Simulation summary

SiPb (P6<sub>3</sub>mc, No. 186), Ge substitutional on Pb, substitution level 1/18 by PBE => DOS within ~0.4 eV of E<sub>F</sub> 0.136 states/eV per atom
face-centered cubic palladium by revPBE (remark: doubtful) => DOS within ~0.4 eV of E<sub>F</sub> 1.577 states/eV per atom
Ru<sub>5</sub>Ir (R32, No. 155), Cu substitutional on Ir, substitution level 1/4 by LAK => DOS within ~0.4 eV of E<sub>F</sub> 0.840 states/eV per atom
CSi<sub>3</sub> (R3m, No. 160), P substitutional on Si (next to 1 C), substitution level 1/21 by LDA => DOS within ~0.4 eV of E<sub>F</sub> 0.204 states/eV per atom
Pt3S2Se4 (P-3m1), I substituting for Se (site 2 of 2), 1 in 16 by PBE+D3(BJ) => DOS within ~0.4 eV of E<sub>F</sub> 0.268 states/eV per atom
PtSeTe (P3m1, No. 156), Fe substitutional on Pt, substitution level 1/9 by LDA (remark: doubtful) => DOS within ~0.4 eV of E<sub>F</sub> 0.424 states/eV per atom
YAl<sub>2</sub>Ge<sub>2</sub> (P-3m1, No. 164), Si substitutional on Ge, substitution level 1/12 by LDA => DOS within ~0.4 eV of E<sub>F</sub> 0.309 states/eV per atom
TaMo3S8 (P-6m2), As substituting for S (site 4 of 4), 1 in 24 by PBE => DOS within ~0.4 eV of E<sub>F</sub> 0.264 states/eV per atom
ZrTiMoSi6 (P2) by PBEsol => DOS within ~0.4 eV of E<sub>F</sub> 0.300 states/eV per atom
W3Mo2N5 (Cm) by r2SCAN => DOS within ~0.4 eV of E<sub>F</sub> 0.516 states/eV per atom
SnSiGe<sub>2</sub> (R3m, No. 160), neutral Ge antisite on the Si site (site 1 of 2), supercell size: 32 atoms by LDA => DOS within ~0.4 eV of E<sub>F</sub> 0.087 states/eV per atom
HfFePb (P-62m, No. 189) by MS2 => DOS within ~0.4 eV of E<sub>F</sub> 0.597 states/eV per atom, spin polarisation in the vicinity of the Fermi level 4.50 %, largest local spin magnetic moment μ<sub>spin</sub> 1.330 Bohr magnetons
LaB4C2 (Amm2) by vdW-DF-C09 (remark: doubtful) => DOS within ~0.4 eV of E<sub>F</sub> 0.206 states/eV per atom
simple cubic germanium, neutral Ge self-interstitial, supercell size: 32 atoms by GFN1-xTB (tight binding) => DOS within ~0.4 eV of E<sub>F</sub> 0.432 states/eV per atom
TaNbC2 (P-6m2), Mo substituting for Nb, 1 in 9 by r2SCAN+SOC => DOS within ~0.4 eV of E<sub>F</sub> 0.659 states/eV per atom
PtNiSi (F-43m, No. 216) by vdW-DF-C09 => DOS within ~0.4 eV of E<sub>F</sub> 0.440 states/eV per atom